Calculated properties

With DFT (r2SCAN), we obtain for orthorhombic Al$_2$ReSi$_4$V$_2$ (C222) a volume of 13.2 Å³ per atom.

Calculations on K2MgTi5O12 (Amm2) with DFT (r2SCAN) yield a formation energy of -3.14 eV per atom.